Within HSE, monoclinic Nb1 Ta2 W5 (P2/m) is found to have a heat of formation of -0.06 eV per atom.

Within r²SCAN, Si replacing B (Si_B) (site 4 of 5) in monoclinic B5 In2 N7 (Cm) (1 of 15 replaced) (remark: doubtful) is found to have a total spin moment per cell of 0.926 μB.

Within r²SCAN, Cr9CoIr2 (Immm) (remark: doubtful: it relaxed to a cell whose proportions differ from the given one's by over 8%) is found to have a magnetic moment per atom of 0.74 μB per atom.

Within HISS, the monoclinic N5 Ti6(110) surface (C2/m) (8.5-Å-thick slab) is found to have a calculated band-gap energy of 0.00 eV.

the monoclinic La3 N1 Se1 Te1(110) surface (P21/m) (7.6-Å-thick slab) was studied in PET-OMat-S (machine-learned potential), where its specific surface energy equals 0.60 J/m^2.

tetragonal Ag4 Cu1 Mg5 (P4/mmm) was studied in PET-OMat-S (machine-learned potential), where its single-crystal elastic constant C44 equals 49.60 GPa, its ν_VRH equals 0.300, its polycrystalline longitudinal sound velocity equals 4.220 km/s, its S-wave velocity of the polycrystalline material equals 2.256 km/s and its Debye temperature from elastic constants equals 286.6 K.

Within HSE, a neutral P vacancy defect (Vac_P) (site 5 of 6) in trigonal B2 Ga1 P3 (P3m1) (periodic cell with 48 atoms) is found to have a calculated largest Eg near the Fermi energy of 0.264 eV and a calculated HOMO-LUMO energy gap ΔEHL of 0.000 eV.

Within optB88-vdW, the (100) surface of Li2SnO3 (Cmc21) (15.1 Å film) (remark: doubtful: it includes the strain energy of another functional's geometry) is found to have a specific surface energy of 0.79 J/m^2.

Ti replacing Sb (Ti_Sb) (site 2 of 3) in hexagonal Sb2Te (P-3m1) (1 of 24 replaced) was studied in rev-vdW-DF2, where its D(E) averaged from about 0.4 eV below to about 0.4 eV above EF equals 0.313 states/eV per atom, its degree of spin polarisation around EF equals 24.63 %, its total spin moment per cell equals 0.899 μB and its largest atomic spin magnetic moment equals 0.786 μB.

Mo replacing Ti (Mo_Ti) (site 2 of 2) in orthorhombic Ga1 O1 Ti3 (Cmcm) (1 of 18 replaced) was studied in r²SCAN, where its lattice parameter a equals 3.093 Å, its length of lattice vector b equals 10.56 Å, its cell length c equals 8.202 Å, its ⟨d⟩ from the doped site to its 2 NNs equals 2.255 Å and its volumetric strain based on volume per atom equals -0.299 %.

Within HSE, the (100) surface of LaIrRhAs2 (P4/nmm) (6.5 Å film) (remark: doubtful: it includes the strain energy of another functional's geometry) is found to have a specific surface energy of 1.17 J/m^2.

Within GGA-PBEsol, tetragonal Mn1 Se4 Si1 Tl2 (I-42m) (remark: not the ground state) is found to have a bulk modulus K of 32 GPa.

Within WC, the tetragonal Cd1 Se2 Sn1(110) surface (P4/mmm) (11.6-Å-thick slab) is found to have a D(E) averaged from about 0.2 eV below to about 0.2 eV above EF of 0.191 states/eV per atom.

Within GGA-PBEsol, the (001) surface of GdP5 (P21/m) (10.4 Å film) (remark: doubtful: the cell's symmetry or starting geometry may have kept it from a lower structure) is found to have a magnetic moment per atom of 1.20 μB per atom.

Within mBJ, Rh replacing Si (Rh_Si) (site 2 of 2) in 4H-SiC (1 of 16 replaced) (remark: doubtful) is found to have a total spin moment per cell of 0.188 μB and a largest atomic spin magnetic moment of 0.098 μB.

Within GGA-PBEsol, Pb replacing Ni (Pb_Ni) in L12 Ni3Fe (1 of 24 replaced) is found to have a D(E) averaged from about 0.4 eV below to about 0.4 eV above EF of 0.947 states/eV per atom, a degree of spin polarisation around EF of -61.69 % and a largest atomic spin magnetic moment of 2.858 μB.

Within BEEF-vdW, the monoclinic Al1 Ga4 In1(110) surface (C2/m) (11.8-Å-thick slab) is found to have an E_vac − EF of 4.47 eV.

Within GGA-PBEsol, tetragonal Te4 Ti5 (I4/m) is found to have a heat of formation of -0.75 eV per atom.

Within HSE, tetragonal C1 Cr2 La2 Si2 (I4/mmm) (remark: doubtful: it includes the strain energy of another functional's geometry) is found to have a heat of formation of -0.20 eV per atom.

BaZrO3 (Imma) was studied in GGA-PBEsol, where its lattice parameter a equals 5.905 Å, its length of lattice vector b equals 8.342 Å and its cell length c equals 5.918 Å.

The (110) surface of IrGaGe2 (Cmcm) (10.7 Å film) was studied in HSEsol, where its E_vac − EF equals 4.55 eV.

Within rVV10, an ultrathin sheet of trigonal O8 P2 W1 (P-3m1) (2 monolayers) is found to have an EA of 8.06 eV.

the tetragonal Fe1 Ir1 La1 Si2(100) surface (I-4m2) (12.2-Å-thick slab) was studied in r²SCAN (remark: doubtful), where its specific surface energy equals 1.60 J/m^2.

Within PET-OMAD-S (machine-learned potential), monoclinic ordered ZnSn0.75Si0.25P2 (C2) is found to have a heat of formation of -0.21 eV per atom.